Calculated properties

[r2SCAN] Mg segregated to the coincidence interface between Ru(0001) and Ta-terminated TaN(0001) in the WC structure, areal solute density 1/1.01 nm⁻², commensurate 16:13 surface cells, θ = 13.9°, ε(TaN) = 2.2%, 2.2% (remark: not checked against measurements; an idealized interface, with no sites tried inside the TaN): E_seg at the most favorable segregation site, relative to a substitutional site in bulk Ru (negative if bound) = -0.37 eV
[r2SCAN] Ag at a Σ = 13 (314̄0)[0001] symmetric tilt GB in hexagonal close-packed Ru, Ru substitutional site, 2.5 Å off the boundary plane, 1 solute/0.83 nm² (remark: this method missed its lab check): ΔE_seg (bulk Ru substitutional reference, negative = exothermic segregation) = -0.50 eV
[r2SCAN] interfacial Mn at coincident Ru(0001)/low-quartz SiO₂(0001) (O-terminated), solute at an Ru site, 0.7 Å from the interface plane, 0.82 nm² of interface per solute atom, matching 13:4 surface unit cells, rotated 13.9°, SiO₂ at -0.9% and -0.9% strain (remark: not checked against measurements; an idealized interface, with no sites tried inside the SiO2): ΔE_seg (bulk Ru substitutional reference, negative = exothermic segregation) = -1.27 eV
[PBEsol] Pt segregant at the Ti-terminated Ru(0001)/TiN(111) coincidence interface, areal solute density 1/1.01 nm⁻², commensurate 16:13 surface cells, θ = 13.9°, ε(TiN) = 0.3%, 0.3% (remark: not checked against measurements; an idealized interface, with no sites tried inside the TiN): E_seg at the most favorable segregation site, relative to a substitutional site in bulk Ru (negative if bound) = -0.66 eV
[r2SCAN] Ge at the coincidence interface of Ru(0001) with β-Si3N4(0001), substituting on the most compressed Ru site, one solute atom per 1.58 nm², matched at 25:3 surface cells, rotated by 30°, Si3N4 strained by 2.6% and 2.6% (remark: not checked against measurements; an idealized interface, with no sites tried inside the Si3N4): ΔE_seg (bulk Ru substitutional reference, negative = exothermic segregation) = 0.10 eV